According to DFT (r2SCAN), Sb on the Sn site (site 2 of 4) in ordered Sn0.4Si0.1Ge0.5 [Cm] (substituted fraction x = 1/12) has a density of states within about 0.4 eV of the Fermi level of 0.165 states/eV per atom.